Simulation summary

monoclinic Cl4Cs3Fr3H2 (C2/m, monoclinic) / PET-MAD-S 1.6 (machine-learned potential) / minimum optical phonon frequency ω_min at the Γ point (imaginary modes negative) 24.04 cm-1
orthorhombic MoW3 (Immm, orthorhombic), +2% (010) biaxial strain, out-of-plane dimension fixed / EAM (force field) / minimum optical phonon frequency ω_min at the Γ point (imaginary modes negative) 126.0 cm-1
K3TaTe4 (I-43m) / DFT-PBEsol / minimum optical phonon frequency ω_min at the Γ point (imaginary modes negative) 45.84 cm-1 / birefringence n_∥ − n_⊥ relative to the optic axis 0.000
orthorhombic RhTa (Pmma, orthorhombic) / PET-OMAD-S (machine-learned potential) / minimum optical phonon frequency ω_min at the Γ point (imaginary modes negative) 56.22 cm-1
MnPd5 (P-62m), +4.5% shear strain between [1-100] and [11-20] / DFT-PBEsol (remark: not the ground state) / minimum optical phonon frequency ω_min at the Γ point (imaginary modes negative) 97.25 cm-1
tetragonal AlCuSe4Sn (I-4, tetragonal), (001)-plane biaxial strain: -1% / DFT-PBEsol / minimum optical phonon frequency ω_min at the Γ point (imaginary modes negative) 64.41 cm-1
trigonal MnTe4Ti (P-3m1, trigonal), at 0.5 GPa / rVV10 / minimum optical phonon frequency ω_min at the Γ point (imaginary modes negative) 26.70 cm-1
WHf2S2Se4 (C2) / rVV10 / minimum optical phonon frequency ω_min at the Γ point (imaginary modes negative) 60.76 cm-1
trigonal Al3As2InN2 (P3m1, trigonal) / DFT-HSE06 / minimum optical phonon frequency ω_min at the Γ point (imaginary modes negative) 57.10 cm-1
BaSrCrTaO6 (F-43m), at 8 GPa / MACE-MPA-0 (machine-learned potential) (remark: not the ground state) / minimum optical phonon frequency ω_min at the Γ point (imaginary modes negative) 12.63 cm-1
Hg5S4Se (I-4) / DFT-PBEsol / minimum optical phonon frequency ω_min at the Γ point (imaginary modes negative) 25.89 cm-1 / κ_l,avg (300 K) 1.096 W/mK / κ_ph(300 K) perpendicular to the c axis 1.134 W/mK / c-axis component of the lattice thermal conductivity tensor at 300 K 1.020 W/mK / mean κ_lat of the monoisotopic crystal at T = 300 K 1.098 W/mK
LiAsF6 (Fm-3m), on the lattice of LiPF6 / PET-MAD-S 1.6 (machine-learned potential) / minimum optical phonon frequency ω_min at the Γ point (imaginary modes negative) -112.7 cm-1
CuCdZnO3 (P-3m1) / SevenNet-l3i5 (machine-learned potential) / minimum optical phonon frequency ω_min at the Γ point (imaginary modes negative) -127.9 cm-1
orthorhombic NiPSc2 (Amm2, orthorhombic) / DFT-PBEsol / minimum optical phonon frequency ω_min at the Γ point (imaginary modes negative) 164.2 cm-1
hexagonal NbNiSi (P-62m, hexagonal) / MACE-MPA-0 (machine-learned potential) / minimum optical phonon frequency ω_min at the Γ point (imaginary modes negative) 117.5 cm-1
CaCu2P2 (P-3m1) / PET-OMAD-S (machine-learned potential) / minimum optical phonon frequency ω_min at the Γ point (imaginary modes negative) 91.16 cm-1
monoclinic Cu4S6SiSn (Cm, monoclinic) / SevenNet-0+D3(BJ) (machine-learned potential) / minimum optical phonon frequency ω_min at the Γ point (imaginary modes negative) 50.01 cm-1
trigonal Na2Sb2Th (P-3m1, trigonal) / DFT-HSE06 / minimum optical phonon frequency ω_min at the Γ point (imaginary modes negative) 87.96 cm-1
tetragonal In2Mg6Sr (P4/mmm, tetragonal) / vdW-DF3-opt2 / minimum optical phonon frequency ω_min at the Γ point (imaginary modes negative) 59.50 cm-1
ErPdSb (F-43m) / DFT-HSE06 / minimum optical phonon frequency ω_min at the Γ point (imaginary modes negative) 142.8 cm-1
orthorhombic Ga2InP2Sb (Imm2, orthorhombic) / DFT-r2SCAN / minimum optical phonon frequency ω_min at the Γ point (imaginary modes negative) 50.08 cm-1
trigonal HfPtS3Te (P3m1, trigonal) / rVV10 / minimum optical phonon frequency ω_min at the Γ point (imaginary modes negative) 23.07 cm-1
orthorhombic GaNO2Zn2 (Cmc2_1, orthorhombic) / DFT-r2SCAN / minimum optical phonon frequency ω_min at the Γ point (imaginary modes negative) 106.4 cm-1 / κ_l,avg (300 K) 36.15 W/mK / mean κ_lat of the monoisotopic crystal at T = 300 K 38.29 W/mK
orthorhombic CaPd2 (Imma, orthorhombic) / DFT-HSE06 / minimum optical phonon frequency ω_min at the Γ point (imaginary modes negative) 45.29 cm-1
tetragonal CdF6Tl2Zn (P4/mmm, tetragonal) / DFT-r2SCAN / minimum optical phonon frequency ω_min at the Γ point (imaginary modes negative) 30.96 cm-1 / average electronic part of the relative permittivity 3.144 / zero-frequency electronic refractive index (directional average) 1.773 / birefringence n_∥ − n_⊥ relative to the optic axis 0.003
trigonal lithium iodide (P-3m1, trigonal), +1% [1-100] uniaxial strain, lateral dimensions fixed / rVV10 / minimum optical phonon frequency ω_min at the Γ point (imaginary modes negative) 45.09 cm-1
orthorhombic AgCu2PS4 (Pmn2_1, orthorhombic) / DFT-r2SCAN / minimum optical phonon frequency ω_min at the Γ point (imaginary modes negative) 38.74 cm-1 / average electronic part of the relative permittivity 7.819 / zero-frequency electronic refractive index (directional average) 2.796
tetragonal MgO4Zn3 (P-4m2, tetragonal), with the lattice vectors of CdZn3O4 / BLYP / minimum optical phonon frequency ω_min at the Γ point (imaginary modes negative) 99.82 cm-1
rhombohedral Pb3Se2Sn2Te3 (R3m, rhombohedral) / DFT-r2SCAN / minimum optical phonon frequency ω_min at the Γ point (imaginary modes negative) -31.25 cm-1
trigonal CGeSi (P3m1, trigonal) / MACE-MPA-0 (machine-learned potential) / minimum optical phonon frequency ω_min at the Γ point (imaginary modes negative) 89.21 cm-1
BeCdSeTe (Pmm2), +1% biaxial strain in the (100) plane / PET-MAD-S 1.6 (machine-learned potential) / minimum optical phonon frequency ω_min at the Γ point (imaginary modes negative) 66.14 cm-1
Ca2NH (P-3m1) / vdW-DF2 / minimum optical phonon frequency ω_min at the Γ point (imaginary modes negative) -150.7 cm-1